Crystal  Symmetry  Case  Method  Remark  Result  experimental value
Pb3SnS2Se2  Cmmm  at 4 GPa  r2SCAN meta-GGA  -  longest Pb–neighbour distance in the first coordination sphere 2.998 Å; relative volume change -6.384 %  -
SrCuO6I  P312  +0.75% uniaxial strain along [1-100]  DFT (PBEsol)  without LO-TO splitting  highest-frequency Γ mode without LO–TO splitting 679 cm^-1  -
SbGeSi6  R3  -  PET-OMat-S (machine-learned potential)  -  E_form 0.2 eV/atom  -
Li2ScBiTe4  P2/m  -  optB88-vdW  -  computed minimum direct band gap 1.352 eV  -
KGaSnS4  I-4  -  DFT-LDA  -  computed band gap 2.4 eV  KGaSnS4 (cubic, Pa-3): band gap 2.1 eV
MgCdPt2In2  P-4m2  -2% biaxial strain in the (001) plane  HSEsol  doubtful  E(ε) − E(0) 1.670 meV per atom  -
Nb2Se3  P21/m  on the lattice of Sb2Se3  DFT (PBEsol)  -  average distance from each atom to its closest neighbor 2.573 Å; avg. NN distance at the Nb site (6 neighbors) 2.743 Å  -
HfVSi2C4  P3m1  -  MS-PBEl  -  mean density of states in a window of roughly ±0.2 eV centred on E_F 0.232 states/eV per atom  -